With DFT (PBEsol), we obtain for the (1 0 0) surface plane of YRu2GeSi (I4mm) (6.2-Å-thick slab) a surface energy of 2.30 J/m2.
Calculations on the (110) surface of In8Se (I4/mmm) (16.0 Å film) with r2SCAN+SOC (remark: doubtful: it includes the strain energy of another functional's geometry) yield a surface energy of 0.26 J/m2.
With DFT (PBEsol), we obtain for the (010) surface of YSbS3 (P21/m) (6.1 Å film) a surface energy of 0.67 J/m2.
With DFT (r2SCAN), we obtain for the (1 1 0) surface plane of K5HBr4 (I4/mmm) (13.0-Å-thick slab) a surface energy of 0.11 J/m2.
With DFT (PBEsol), we obtain for the (11-20) surface plane of SrPtTeO6 (P312) (10.5-Å-thick slab) a surface energy of 1.49 J/m2.
With hybrid DFT (HSE06), we obtain for the (1 1 0) surface plane of Nb5Te4 (I4/m) (21.8-Å-thick slab) (remark: doubtful: it includes the strain energy of another functional's geometry) a surface energy of 0.36 J/m2.
Calculations on the (1 1 0) surface plane of Ta3W2Ru (P4/mmm) (9.0-Å-thick slab) with r2SCAN+SOC (remark: doubtful: it includes the strain energy of another functional's geometry) yield a surface energy of 3.08 J/m2.
With DFT (r2SCAN), we obtain for the (1 0 0) surface plane of V5Au (Cmmm) (4.4-Å-thick slab) a surface energy of 2.37 J/m2.
With PET-OMat-S (machine-learned potential), we obtain for the (110) surface of MgCe (Pm-3m) (16.0 Å film) a surface energy of 0.48 J/m2.
With DFT (PBEsol), we obtain for the (1 0 0) surface plane of PdAu4In (C2/m) (17.4-Å-thick slab) a surface energy of 1.18 J/m2.
With r2SCAN+D3(BJ), we obtain for the (10-10) surface plane of Sr2YS3 (P-3m1) (10.5-Å-thick slab) a surface energy of 1.12 J/m2.
With DFT (LDA), we obtain for the (0 0 1) surface plane of Sc2Te3 (Fddd) (12.2-Å-thick slab) (remark: doubtful: it includes the strain energy of another functional's geometry) a surface energy of 0.45 J/m2.
With DFT (PBEsol), we obtain for the (1 1 0) surface plane of ThAu2In (Fm-3m) (7.5-Å-thick slab) a surface energy of 1.18 J/m2.
Calculations on the (1 0 0) surface plane of ZrNiSi (Imm2) (5.9-Å-thick slab) with DFT (r2SCAN) yield a surface energy of 2.34 J/m2.
With DFT (PBEsol), we obtain for the (010) surface of In2Au2Sn (P21/m) (9.4 Å film) a surface energy of 0.72 J/m2.
With SevenNet-l3i5+D3(BJ) (machine-learned potential), we obtain for the (100) surface of RbCl2 (I4/mmm) (6.7 Å film) a surface energy of 0.33 J/m2.
With DFT (PBEsol), we obtain for the (1 1 0) surface plane of BaUTe4 (C2/m) (11.1-Å-thick slab) a surface energy of 0.58 J/m2.
Calculations on the (11-20) surface plane of CaYS2 (P6_3/mmc) (3.9-Å-thick slab) with hybrid DFT (HSE06) (remark: doubtful: it includes the strain energy of another functional's geometry) yield a surface energy of 0.86 J/m2.
With DFT (r2SCAN), we obtain for the (0001) surface plane of Ir2Pt (P-3m1) (13.4-Å-thick slab) a surface energy of 2.82 J/m2.
Calculations on the (100) surface of Al3AsSb2 (I-4m2) (10.6 Å film) with PBEsol+D3 (remark: doubtful: it includes the strain energy of another functional's geometry) yield a surface energy of 0.80 J/m2.
With hybrid DFT (HSE06), we obtain for the (0 1 0) surface plane of LaY5Bi6 (C2/m) (20.0-Å-thick slab) (remark: doubtful: it includes the strain energy of another functional's geometry) a surface energy of 1.04 J/m2.
With DFT (PBEsol), we obtain for the (11-20) surface plane of CsRbPtC2 (P3m1) (8.2-Å-thick slab) a surface energy of 0.33 J/m2.
Calculations on the (1 1 0) surface plane of GdCrO4 (I4_1/amd) (10.1-Å-thick slab) with DFT (r2SCAN) (remark: doubtful: it includes the strain energy of another functional's geometry) yield a surface energy of 0.76 J/m2.
With mBEEF, we obtain for the (0 1 0) surface plane of Ru3Pt2Ag (Cm) (5.4-Å-thick slab) (remark: doubtful: it includes the strain energy of another functional's geometry) a surface energy of 2.05 J/m2.